DFT results

amorphous InGaZnO$_{4}$ quenched at 270 K/ps, Zn atom (bonded to 5 O; to 6 O without the defect; 3.54 Å from the defect) at interstitial H (charge -1; as H on metal; nearest metals Zn at 1.6 Å, Ga at 2.4 Å, Ga at 2.6 Å, Zn at 3.3 Å and Zn at 3.4 Å) | r2SCAN meta-GGA (remark: not checked against measurements; a learned potential made the glass; usually not the lowest form at this charge; includes a lasting rearrangement of the glass; without the cell's charged background, about 0.2 eV higher per unit of positive charge; with the core hole its sign may differ) | initial-state Zn 1s binding-energy shift (relative to its element's mean in the defect-free film): -0.51 eV | initial-state Zn 1s binding-energy shift (relative to the same atom without the defect): -0.16 eV